First-principles data

## bare W(110), Cl atom (in Cl4Ta; bonded to Ta, and to W of the surface; one of 3 alike) of reacted TaCl5 (split into Cl4Ta (on W) and Cl (on W)), coverage 0.88 per nm²
r²SCAN ΔSCF on r²SCAN+rVV10 geometries results
remark: not checked against measurements; other products may be lower
core-level Cl 2p3/2 binding-energy shift (relative to Cl bonded to Ta in gaseous TaCl5, a mean over 5 such atoms, after adding the adsorbate-free surface's work function): -2.12 eV
initial-state part of the Cl 2p3/2 shift (relative to Cl bonded to Ta in gaseous TaCl5, a mean over 5 such atoms, after adding the adsorbate-free surface's work function): 0.24 eV
final-state (screening) part of the Cl 2p3/2 shift (relative to Cl bonded to Ta in gaseous TaCl5, a mean over 5 such atoms, after adding the adsorbate-free surface's work function): -2.36 eV

## gaseous HtBu-amd, name: N,N'-di-tert-butylacetamidine
binary-encounter-Bethe (BEB) theory on G0W0 levels//ωB97X-D3(BJ) results
remark: not checked against measurements
electron-impact ionization rate coefficient (Maxwellian electrons, kT = 2 eV): 9.2e-16 m³/s
electron-impact ionization rate coefficient (Maxwellian electrons, kT = 3 eV): 6.9e-15 m³/s
electron-impact ionization rate coefficient (Maxwellian electrons, kT = 5 eV): 4.4e-14 m³/s
electron-impact ionization rate coefficient (Maxwellian electrons, kT = 10 eV): 2.3e-13 m³/s

## SrTiO3 in non-crystalline form, reaction Ti-O + NH3 → Ti-NH2 + H-O of one molecule with one Ti-O bond, at one 1.78 Å bond picked as typical, with the attacked Ti bonded to 4 O, and the leaving O to 1 Ti and 3 Sr at angles of 99°, 108° and 133° to the bond, at the transition state
r²SCAN+rVV10 results
remark: a learned potential made the glass; other bonds change too; the attacked bond doesn't fully break
Bader charge of the attacked Ti: 2.18 e
Bader charge of the leaving O: -1.34 e
Bader charge of the molecule's N: -1.47 e
Bader charge of the transferred H: 0.54 e

## wurtzite GaN (P63mc), As on N's site next to Ca on Ga's site, charge +2, spin 1/2, about C1 symmetry, nucleus: N with 1 As at 1.88 Å, 2 Ga at 1.95 to 1.96 Å and 1 Ca at 2.22 Å, 1.88 Å from the atom with the most spin
DFT-HSE06 results
isotropic ¹⁴N hyperfine coupling a: 4.53 MHz
axial ¹⁴N hyperfine coupling b (A∥ = a + 2b): 5.81 MHz
quadrupole coupling eQVzz/h of ¹⁴N: 3.89 MHz
field-gradient asymmetry η: 0.60
net spin on the atom (in its Voronoi cell): 0.099 electrons
net s spin on the atom (in its PAW sphere): 0.003 electrons

## rutile TiO2 (P4_2/mnm, No. 136), osmium incorporated on the titanium sublattice (OsTi), net spin 2 μB at charge +2 and 3 μB at charge +1
DFT-HSE06 results
remark: depends on the cell's size; the host also self-traps holes; such barriers missed their lab check, and real ones can be far lower
Marcus capture barrier (hole capture at charge +1): 0.06 eV

## amorphous SiO2 with a surface OH density of 4.1 nm⁻², band of the Si-O stretch of OH bonded to Si (the lower in wavenumber of 2 such; 2 modes per cell) at the reacting site after the step O-H* + SiMe3(OMe) → O-SiMe2(OMe)* + CH4, 1.5 nm² cell
DFT-PBEsol results
remark: one small patch, and a learned potential made the glass; the product may have lower forms
mean length of the stretching bonds: 1.631 Å

## monoclinic HfO2, sulfur-tin pair (SO–SnHf), charge +1, spin 1/2, on the O site with 3 Hf at a mean 2.08 Å, about C1 symmetry, nucleus: Sn with 5 O at 2.01 to 2.22 Å and 1 S at 2.33 Å, part of the defect, 2.33 Å from the atom with the most spin
DD-PBE0 on HSE06 geometries results
remark: this charge is never the stable one; the isotropic part lacks core polarization
isotropic ¹¹⁹Sn hyperfine coupling a: 17.8 MHz
axial ¹¹⁹Sn hyperfine coupling b (A∥ = a + 2b): -11.0 MHz

## α-Al2O3, chlorine-germanium pair (ClO–GeAl), charge -1, spin 1/2, about C1 symmetry, nucleus: Ge with 3 O at 2.01 to 2.10 Å and 1 Cl at 2.65 Å, part of the defect and with the most spin
DD-PBE0 on HSE06 geometries results
quadrupole coupling eQVzz/h of ⁷³Ge: 159 MHz
net spin on the atom (in its Voronoi cell): 0.546 electrons

## diffusion of the pair of substitutional Cr and a vacancy on Ni sites in bulk CsCl-type NiAl
RPBE results
remark: not checked against measurements
migration barrier: 2.48 eV

## an extra O atom in amorphous Ta4N5, in one cell, at the most stable site, with nearby atoms Ta 1.95, Ta 2.15, Ta 2.36 Å away, without zero-point energy
RPBE on rescaled r²SCAN geometries results
remark: not checked against measurements; a most stable site has a host atom moved to another place, and a lower one may have been missed; a learned potential made the glass
solution energy at the most stable site (per atom, from triplet O2 gas): -3.75 eV

## low-density amorphous InGaZnO4 (5.53 g/cm³), O atom (bonded to 3 In; 2.94 Å from the defect) at an O vacancy holding two H (charge 0; as two H on metals; the missing O was bonded to 3 In and 1 Ga; nearest metals Ga at 1.9 Å, In at 2.3 Å, In at 2.4 Å, In at 2.8 Å and Zn at 3.3 Å)
HSE06 on r²SCAN geometries results
remark: such values missed their lab check; a learned potential made the glass; includes a lasting rearrangement of the glass
quadrupole coupling C_Q of ¹⁷O: 5.81 MHz

## Ru (P6_3/mmc, No. 194), Al-Cl complex (substitutional Al and off-center substitutional Cl on two Ru sites), 96-site supercell, 3.15 Å apart, on lattice sites 2.65 Å apart, sharing no host neighbours, Cl beside 4 Ru
DFT-r2SCAN results
remark: this method missed its lab check on indium's pairs in Cu and Ag; may include binding to the vacancy beside Cl; the interaction reaches far, so further shells and periodic images may matter
binding energy (positive if they attract): 0.192 eV

## 4H-SiC, titanium-carbon pair (Ti_Si–C_i), 4H polytype, charge -1, Cs symmetry
DFT-r2SCAN results
bond length C-C (at the defect): 1.382 Å
net spin moment: 1 μB

## tetragonal (P42/nmc) ZrO2:La with La at a cation-site fraction of 12.5% and compensating V_O at an O-site fraction of 3.12%, clamped to the polar phase's (001) plane at -2% biaxial strain, in its own lowest orientation, one quasi-random Zr28La4O62 cell
HSE06 on r²SCAN+rVV10 geometries results
remark: the same calculation in r2SCAN+rVV10 missed its lab check
energy relative to the monoclinic film: -42.5 meV per formula unit

## Pd substituting for Zr in amorphous ZrB2, mean over sites
PBEsol on r²SCAN geometries results
remark: not checked against measurements; a learned potential made the glass; some hops differ from the host atom's; sites were chosen for an easy hop of the host's atom
binding energy to a neighbouring Zr vacancy (positive if they attract): 0.27 eV

## clean TiN(100), N atom (in C4H12NSi; bonded to 2 C and Si, and to Ti of the surface) of the adsorbed product of the step SiH2(NEt2)2 → SiH2(NEt2)* + NEt2*, coverage 0.86 per nm²
PBEsol ΔSCF on r²SCAN+rVV10 geometries results
remark: its lab check passed, but had no case like this; the program warned about the relaxation's electronic state; the product may have lower forms; the hole is probably overscreened in this small cell
core-level N 1s binding energy (from the Fermi level, calibrated to one measured line): 400.00 eV
core-level N 1s binding-energy shift (relative to the substrate's own line): 2.57 eV